Calculated properties

| formula | symmetry | method | result |
|---|---|---|---|
| C10H22Br2N4O2 | P-1 | r²SCAN+rVV10 | elastic modulus c24 -1.8 GPa; elastic modulus c25 5.8 GPa; elastic modulus c26 -0.2 GPa; elastic modulus c34 2.3 GPa; elastic modulus c35 -0.9 GPa; elastic modulus c36 3.0 GPa |
| Ti1 Zn16 | Cmcm | r2SCAN meta-GGA | elastic modulus c11 140 GPa; elastic modulus c12 78.1 GPa; elastic modulus c13 79.4 GPa; elastic modulus c22 120 GPa; elastic modulus c23 73.8 GPa; elastic modulus c33 147 GPa |
| Cu3 Mn1 | I4/mmm | r2SCAN meta-GGA | elastic modulus c11 178 GPa; elastic modulus c12 129 GPa; elastic modulus c13 117 GPa; elastic modulus c33 178 GPa; elastic modulus c44 92.2 GPa; elastic modulus c66 92.6 GPa |
| C1 Co2 La2 Si1 | Immm | r2SCAN meta-GGA | elastic modulus c44 14.4 GPa; elastic modulus c55 21.0 GPa; elastic modulus c66 40.1 GPa |
| Ca6 Sr1 Zn2 | C2/m | r2SCAN meta-GGA | elastic modulus c11 38.8 GPa; elastic modulus c12 13.5 GPa; elastic modulus c13 10.4 GPa; elastic modulus c22 38.2 GPa; elastic modulus c23 11.5 GPa; elastic modulus c33 39.4 GPa |
| K2 Se6 Y2 Zr1 | C2/m | r²SCAN+rVV10 | elastic modulus c46 6.9 GPa |
| C6H8Na2O11S2 | P-1 | r²SCAN+rVV10 | elastic modulus c24 7.4 GPa; elastic modulus c25 -5.1 GPa; elastic modulus c26 9.1 GPa; elastic modulus c34 -7.5 GPa; elastic modulus c35 -5.3 GPa; elastic modulus c36 2.1 GPa |
| In3 Sc7 | Immm | r2SCAN meta-GGA | elastic modulus c44 29.7 GPa; elastic modulus c55 46.4 GPa; elastic modulus c66 48.6 GPa |
| B2 Fe2 Tb1 | I4/mmm | r2SCAN meta-GGA | elastic modulus c11 191 GPa; elastic modulus c12 163 GPa; elastic modulus c13 87.9 GPa; elastic modulus c33 189 GPa; elastic modulus c44 109 GPa; elastic modulus c66 155 GPa |
| CaPtZnAl2 | I4mm | r2SCAN meta-GGA | elastic modulus c11 109 GPa; elastic modulus c12 58.6 GPa; elastic modulus c13 70.4 GPa; elastic modulus c33 133 GPa; elastic modulus c44 40.4 GPa; elastic modulus c66 35.3 GPa |
| C2 Sb1 Si1 Ti4 | P-6m2 | r2SCAN meta-GGA | elastic modulus c11 264 GPa; elastic modulus c12 100 GPa; elastic modulus c13 102 GPa; elastic modulus c33 294 GPa; elastic modulus c44 118 GPa |
| Ba1 O6 Ta2 | Pbam | r2SCAN meta-GGA | elastic modulus c44 68.0 GPa; elastic modulus c55 94.2 GPa; elastic modulus c66 59.3 GPa |
| As4 Sc1 Y2 Zr1 | P2/m | r2SCAN meta-GGA | elastic modulus c44 80.2 GPa; elastic modulus c55 80.0 GPa; elastic modulus c66 63.8 GPa; elastic modulus c15 -22.2 GPa; elastic modulus c25 22.1 GPa; elastic modulus c35 -0.5 GPa |
| LaRuGe2 | P21/m | r2SCAN meta-GGA | elastic modulus c46 -2.8 GPa |
| C16H12N2NiO5 | P-1 | r²SCAN+rVV10 | elastic modulus c44 12.5 GPa; elastic modulus c55 7.8 GPa; elastic modulus c66 7.0 GPa; elastic modulus c14 1.1 GPa; elastic modulus c15 -1.3 GPa; elastic modulus c16 -3.3 GPa |
| Ag6 F12 Sn1 | R-3 | r2SCAN meta-GGA | elastic modulus c15 -1.2 GPa |
| TlBi2Cl7 | P-1 | r²SCAN+rVV10 | elastic modulus c44 9.4 GPa; elastic modulus c55 9.2 GPa; elastic modulus c66 8.3 GPa; elastic modulus c14 0.0 GPa; elastic modulus c15 0.4 GPa; elastic modulus c16 -0.1 GPa |
| NiV2(PO4)3 | P-1 | r²SCAN+U | elastic modulus c11 211 GPa; elastic modulus c12 114 GPa; elastic modulus c13 113 GPa; elastic modulus c22 232 GPa; elastic modulus c23 114 GPa; elastic modulus c33 242 GPa |
| Cs2 Te2 | Pbam | r²SCAN+rVV10 | elastic modulus c11 25.1 GPa; elastic modulus c12 8.1 GPa; elastic modulus c13 9.8 GPa; elastic modulus c22 28.3 GPa; elastic modulus c23 12.0 GPa; elastic modulus c33 29.4 GPa |
| Au1 Ga4 Ni1 | P4/mmm | r2SCAN meta-GGA | elastic modulus c11 152 GPa; elastic modulus c12 72.2 GPa; elastic modulus c13 93.5 GPa; elastic modulus c33 146 GPa; elastic modulus c44 46.3 GPa; elastic modulus c66 33.9 GPa |
| As1 Sn1 Te3 | P21/m | r²SCAN+rVV10 | elastic modulus c11 33.9 GPa; elastic modulus c12 17.8 GPa; elastic modulus c13 19.7 GPa; elastic modulus c22 70.9 GPa; elastic modulus c23 19.7 GPa; elastic modulus c33 58.7 GPa |
| Hf2TaMn3 | P63/mmc | r2SCAN meta-GGA | elastic modulus c11 236 GPa; elastic modulus c12 81.5 GPa; elastic modulus c13 43.0 GPa; elastic modulus c33 179 GPa; elastic modulus c44 63.0 GPa |
| C7H9NO4S | P-1 | r²SCAN+rVV10 | elastic modulus c11 46.9 GPa; elastic modulus c12 13.8 GPa; elastic modulus c13 11.3 GPa; elastic modulus c22 33.2 GPa; elastic modulus c23 15.8 GPa; elastic modulus c33 38.3 GPa |
| Al1 Ca4 Sn3 | Pmm2 | r2SCAN meta-GGA | elastic modulus c11 88.2 GPa; elastic modulus c12 19.6 GPa; elastic modulus c13 24.3 GPa; elastic modulus c22 74.4 GPa; elastic modulus c23 20.1 GPa; elastic modulus c33 83.7 GPa |
| Nb4AgSnC2 | P-6m2 | r2SCAN meta-GGA | elastic modulus c11 276 GPa; elastic modulus c12 110 GPa; elastic modulus c13 120 GPa; elastic modulus c33 255 GPa; elastic modulus c44 53.7 GPa |
| Ca2NiPt3Ge4 | P-4m2 | r2SCAN meta-GGA | elastic modulus c11 158 GPa; elastic modulus c12 73.1 GPa; elastic modulus c13 108 GPa; elastic modulus c33 169 GPa; elastic modulus c44 35.7 GPa; elastic modulus c66 16.7 GPa |
| Mg2InAlF8 | C2/m | r2SCAN meta-GGA | elastic modulus c46 -1.0 GPa |
| Al2 C2 Nb3 Zr1 | P3m1 | r2SCAN meta-GGA | elastic modulus c11 316 GPa; elastic modulus c12 88.3 GPa; elastic modulus c13 109 GPa; elastic modulus c33 291 GPa; elastic modulus c44 133 GPa; elastic modulus c14 -0.8 GPa |
| Br4 K2 Sn1 | P21212 | r²SCAN+rVV10 | elastic modulus c44 7.5 GPa; elastic modulus c55 11.9 GPa; elastic modulus c66 8.3 GPa |
| Al1 Cu4 Y5 | P4/mmm | r2SCAN meta-GGA | elastic modulus c11 116 GPa; elastic modulus c12 49.3 GPa; elastic modulus c13 52.1 GPa; elastic modulus c33 112 GPa; elastic modulus c44 39.5 GPa; elastic modulus c66 43.9 GPa |
| Al3 Sc2 Y3 | Immm | r2SCAN meta-GGA | elastic modulus c44 15.9 GPa; elastic modulus c55 63.7 GPa; elastic modulus c66 69.7 GPa |
| Ag1 O3 Te1 | P21/m | r2SCAN meta-GGA | elastic modulus c46 2.4 GPa |